DFT results

We ran AM05 on In substituting for Al (11-fold site) in NpAl4 (Imma) (12.5% In) (remark: not the ground state) and found that its density of states within about 0.4 eV of the Fermi level is 1.513 states/eV per atom, its spin polarisation near the Fermi level is 68.64 %, its net spin moment of the cell is 8.104 μB and its largest spin moment on one atom is 3.642 μB.
We ran TPSS on ScRhNi<sub>4</sub> (No. 216) and found that its density of states within about 0.4 eV of the Fermi level is 1.469 states/eV per atom, its spin polarisation near the Fermi level is -31.41 % and its largest spin moment on one atom is 0.448 μB.
When a substitutional aluminum impurity at the magnesium site (Al<sub>Mg</sub>) (12-fold site) in Mg<sub>8</sub>LaZn<sub>4</sub> (No. 12) (sublattice concentration 1/16) is calculated with sX-LDA, the density of states within about 0.4 eV of the Fermi level is 0.326 states/eV per atom.
When a substitutional boron impurity at the nitrogen site (B<sub>N</sub>) (next to 3 Ti and 3 Zr) in ordered Zr<sub>0.5</sub>Ti<sub>0.5</sub>VN<sub>2</sub> (No. 166) (doped with 12.5% boron) is calculated with optB86b-vdW, the density of states within about 0.4 eV of the Fermi level is 0.623 states/eV per atom.
We ran r²SCAN on a neutral P vacancy in Y2Rh5P2 (P4/mmm) (36-atom cell) and found that its density of states within about 0.4 eV of the Fermi level is 0.545 states/eV per atom.
When a neutral Ga interstitial in Ga6Al2N5P3 (Cm) (32-atom cell) is calculated with GGA-PBEsol, the density of states within about 0.4 eV of the Fermi level is 0.136 states/eV per atom.
We ran r²SCAN on a neutral iron-on-platinum antisite defect (Fe<sub>Pt</sub>) in Fe<sub>4</sub>RhPt (No. 216) (24-atom host supercell) and found that its density of states within about 0.4 eV of the Fermi level is 0.606 states/eV per atom, its spin polarisation near the Fermi level is -55.85 %, its net spin moment of the cell is 52.29 μB and its largest spin moment on one atom is 3.303 μB.
We ran GGA-PBEsol on neutral interstitial mercury (Hg<sub>i</sub>) in HgRhF<sub>6</sub> (No. 148) (32-atom host supercell) and found that its density of states within about 0.4 eV of the Fermi level is 0.628 states/eV per atom, its spin polarisation near the Fermi level is -30.11 %, its net spin moment of the cell is 1.994 μB and its largest spin moment on one atom is 0.334 μB.
When ScMnCo<sub>2</sub>C (No. 123) is calculated with HSE, the density of states within about 0.4 eV of the Fermi level is 0.191 states/eV per atom, the spin polarisation near the Fermi level is 30.20 % and the largest spin moment on one atom is 3.132 μB.
We ran HISS on Sn substituting for Ga in Nb4GaC2P (P-6m2) (1 in 4) and found that its density of states within about 0.4 eV of the Fermi level is 0.307 states/eV per atom.
We ran LDA+SOC on a substitutional selenium impurity at the phosphorus site (Se<sub>P</sub>) (next to 4 B) in InB<sub>3</sub>P<sub>4</sub> (No. 115) (doped with 25% selenium) and found that its density of states within about 0.4 eV of the Fermi level is 0.310 states/eV per atom.
When ordered Cu<sub>2</sub>CdSiTe<sub>3.5</sub>Se<sub>0.5</sub> (No. 1) is calculated with GGA-PBEsol, the density of states within about 0.4 eV of the Fermi level is 0.248 states/eV per atom and the energy of mixing from Cu2CdSiTe4 and Cu2CdSiSe4 in the Aem2 structure is 6.494 meV/atom.